{"compound": "Ni₂RuW", "space_group": "I4/mmm", "method": "MACE-MPA-0 (machine-learned potential)", "remark": "without LO-TO splitting", "highest optical phonon frequency at Γ [cm⁻¹]": 213}
{"compound": "SScSe", "space_group": "P2₁", "method": "MACE-MPA-0 (machine-learned potential)", "remark": "without LO-TO splitting", "highest optical phonon frequency at Γ [cm⁻¹]": 292}
{"compound": "Zr6PtPd", "space_group": "I4/mmm", "method": "MACE-MPA-0 (machine-learned potential)", "remark": "without LO-TO splitting", "highest optical phonon frequency at Γ [cm⁻¹]": 177}
{"compound": "BCa₃Ir₂", "space_group": "C2/c", "method": "MACE-MPA-0 (machine-learned potential)", "remark": "without LO-TO splitting", "highest optical phonon frequency at Γ [cm⁻¹]": 768}